Calculated properties

| Compound | Space group | System | Method | Mean U by linear response [eV] | Mean V to the ligands by linear response [eV] | D share of the valence-band top by PBEsol+U+V [%] |
|---|---|---|---|---|---|---|
| Mo2O3 | R-3c | element: Mo | PBEsol+U+V | 4.56 | 0.95 | 63 |
| Sr3Ca3CuNi4O15 | P1 | element: Ni | PBEsol+U+V | 9.51 | 1.22 | 5 |
| BiO5Ru | P1 | element: Ru | PBEsol+U+V | 6.15 | 1.57 | 21 |
| CaFeHfO24P6Sb2 | R3 | element: Fe | PBEsol+U+V | 8.19 | 1.33 | 29 |
| CGe11LiMn11O36 | P1 | element: Mn | PBEsol+U+V | 6.70 | 0.88 | 27 |
| 2H-BaNiO3 | P63/mmc | element: Ni | PBEsol+U+V | 9.61 | 1.27 | 1 |
| Mg8Mo16O31N | P1 | element: Mo | PBEsol+U+V | 4.31 | 0.84 | 63 |